Computed values

tetragonal CsLiCdSe2 (I-4m2, #119) / MACE-MPA-0+D3(BJ) (machine-learned potential) / softest optical mode frequency at q = 0 (negative if unstable): 51.64 cm⁻¹
tetragonal YC2, under biaxial strain of +2% in the (001) plane / r2SCAN / calculated VBM–CBM gap: 0.00 eV [experimental value: unstrained YC2 (CaC2 type (C11a), body-centred tetragonal, I4/mmm): band gap 0 eV (a metal, no gap)]